Formula & Space group & Case & Method & Remark & Result \\
\hline
monoclinic SnGaAu3 & P2_1/m & (100) face, slab thickness = 10.9 Å & DFT-r2SCAN & - & mean nearest-neighbor separation 2.702 angstrom; z_max − z_min of the slab's atomic positions 9.427 angstrom; separation of the closest pair of atoms 2.614 angstrom \\
triclinic Sn3CuAu & P-1 & neutral Sn vacancy (5-fold site), pure-element reservoirs, 30-atom supercell & DFT-PBEsol & doubtful & defect formation enthalpy ΔHf 0.78 eV \\
Cs2UI5Br & I4mm & - & rMS-RPBEl & doubtful: it includes the strain energy of another functional's geometry & Cs2UBr6–Cs2UI6 mixing energy (Fm-3m endmembers as reference) -3.809 meV per atom \\
Rb2Cu2HfTe4 & C2/m & - & DFT-r2SCAN & - & density of electronic states g(E) within roughly 0.2 eV on either side of the Fermi level 0.097 states/eV per atom \\
tetragonal Ir2BaAs2 & I4/mmm & - & PET-MAD-S 1.6 (machine-learned potential) & - & formation energy -0.76 eV per atom \\
La2Zr2O7 & Fd-3m & Gd substituting for La, 1 in 8 & DFT-PBEsol & - & net magnetic moment of the simulation cell (spin only) 7 μ_B; largest atomic spin magnetic moment 6.766 μ_B \\
TbSeO3Cl & Pnma & - & EV93 & - & largest atomic spin magnetic moment 5.793 μ_B \\
tetragonal Bi4Hf5 & I4/m & (001) face, slab thickness = 7.6 Å & r2SCAN+D3(BJ) & - & specific surface energy 1.45 J/m^2 \\
Ba2V2O7 & C2/m & (110) surface, 18.5 Å film & HSE12s & - & EA 1.63 eV \\
tetragonal ordered Hf0.75Zr0.25O2 & I-42m & neutral Hf vacancy (site 1 of 2), 24-site supercell & r2SCAN+rVV10 & - & net magnetic moment of the simulation cell (spin only) 4 μ_B; largest atomic spin magnetic moment 0.743 μ_B \\
WCo3 & I4/mmm & - & DFT-PBEsol & - & density of electronic states g(E) within roughly 0.2 eV on either side of the Fermi level 1.012 states/eV per atom; spin polarization P close to the Fermi level 3.91 %; largest atomic spin magnetic moment 0.176 μ_B \\
monoclinic Ag2RhCa8 & C2/m & (100) face, slab thickness = 8.7 Å & DFT-HSE06 & - & WF 2.84 eV \\
trigonal In2Pd2Sc & P-3m1 & neutral Sc on the In site, pure-element reservoirs, 30-atom supercell & PET-OMat-S (machine-learned potential) & - & defect formation enthalpy ΔHf -0.15 eV \\
monoclinic NiSrGe2 & P2/m & neutral native Ni interstitial, 32-site supercell & DFT-PBEsol & - & density of electronic states g(E) within roughly 0.4 eV on either side of the Fermi level 0.445 states/eV per atom \\
tetragonal Al3Ag & P4/nmm & (100) face, slab thickness = 7.2 Å & TM & doubtful & density of electronic states g(E) within roughly 0.2 eV on either side of the Fermi level 0.458 states/eV per atom \\
Sn2S3 & - & neutral S vacancy (4-fold site) in a sheet, 30-site supercell & TPSS & - & E_vac − E_VBM 5.28 eV \\